| crystal | symmetry | system | theory | remark | surface energy [J/m2] |
|---|---|---|---|---|---|
| Y2InN | Cmcm | (110) surface, 10.3 Å film | DFT (PBEsol) | - | 1.41 |
| Mg3Si2 | P43212 | (100) surface, 7.8 Å film | DFT (r2SCAN) | - | 0.71 |
| MgCdS2 | Pna21 | (100) surface, 3.5 Å film | DFT (r2SCAN) | - | 0.42 |
| cesium tetrafluoroarsenate(III) (CsAsF₄) | C2 | (100)-oriented surface, thickness t = 19.0 Å | hybrid DFT (HSE06) | - | 0.07 |
| SnAu | Pm-3m | (110) surface, 9.9 Å film | DFT (r2SCAN) | - | 0.39 |
| Cs₂LiSb (010) | Cmcm | thickness t = 21.8 Å | rev-vdW-DF2 | doubtful: it includes the strain energy of another functional's geometry | 0.47 |
| ordered In₀.₆Ga₀.₄As₀.₄Sb₀.₆ (112̄0) | R3m | thickness t = 6.6 Å | DFT (PBEsol) | - | 0.52 |
| Ta₅Cu (110) | C2/m | thickness t = 9.6 Å | DFT (r2SCAN) | - | 2.84 |
| MgZn₂S₂Se (100) | Imm2 | thickness t = 11.7 Å | SOGGA | - | 0.48 |
| KUF₆ (112̄0) | R3̄ | thickness t = 11.5 Å | DFT (PBEsol) | - | 0.04 |
| CaCu2Al | R3m | (11-20) surface, 8.3 Å film | DFT (PBEsol) | - | 1.23 |
| Ni2Cu | C2/c | (110) surface, 10.7 Å film | WC | doubtful: it includes the strain energy of another functional's geometry | 2.74 |
| Sr₂PtZn (010) | Amm2 | thickness t = 6.7 Å | DFT (PBEsol) | - | 0.72 |
| AgIn₂PSe₂ (100) | I4̄m2 | thickness t = 4.2 Å | DFT (PBEsol) | - | 0.41 |
| Ga₂Si₂O₇ (110) | C2/m | thickness t = 14.5 Å | DFT (r2SCAN) | - | 0.67 |
| CaYPt2 | Fm-3m | (110) surface, 9.7 Å film | DFT (r2SCAN) | - | 0.99 |
| Ca₄Rh₂Zn₃ (100) | C2/m | thickness t = 14.5 Å | DFT (r2SCAN) | - | 0.58 |
| FeGeOS (010) | P2₁2₁2₁ | thickness t = 3.6 Å | DFT-LDA | doubtful: it includes the strain energy of another functional's geometry | 0.65 |
| Hf₃WC₄ (010) | C2/m | thickness t = 8.0 Å | DFT (r2SCAN) | - | 3.32 |
| ordered Zr₀.₅Ti₀.₅O₂ (110) | I4₁md | thickness t = 7.1 Å | DFT (r2SCAN) | - | 1.13 |
| MnP-type PdGe | Pnma | (110) surface, 9.1 Å film | r²SCAN+SOC | doubtful: it includes the strain energy of another functional's geometry | 1.28 |
| Y₂ZnGa₃ (112̄0) | P3m1 | thickness t = 4.3 Å | DFT (PBEsol) | - | 1.37 |
| VNi (110) | P4/mmm | thickness t = 8.8 Å | DFT-LDA | doubtful: it includes the strain energy of another functional's geometry | 3.20 |
| ruthenium dioxide (RuO₂) | C2/m | (100)-oriented surface, thickness t = 20.7 Å | hybrid DFT (HSE06) | doubtful: it includes the strain energy of another functional's geometry | 1.26 |